- Ca2MoO4 (Pbca, #61), spin-paired calculation: r2SCAN meta-GGA D_calc 4.43 g/cm^3, E_coh 5.73 eV per atom, total DOS at the Fermi energy 0.376 per eV per atom
- Ag3InPt4 (R-3m, #166): r2SCAN meta-GGA D_calc 15.47 g/cm^3, decomposition energy ΔEd (compound minus competing phases) 67 meV/atom, E_coh 4.37 eV per atom, total DOS at the Fermi energy 0.42 per eV per atom